Computed values

monoclinic CdSbO$_{2}$F (P2$_{1}$/m), -0.5% isotropic strain within the (100) plane by rVV10 -> computed band-gap energy 2.10 eV
rhombohedral B$_{2}$PSb (R3m) by M06-SX -> computed band-gap energy 0.89 eV
tetragonal AlCu$_{2}$Ni (P4/mmm) by HSE06 -> computed band-gap energy 0.00 eV
Ti2S3Se (C2/m), on the lattice of Zr2S3Se by r2SCAN+D3(BJ)-ATM -> computed band-gap energy 0.63 eV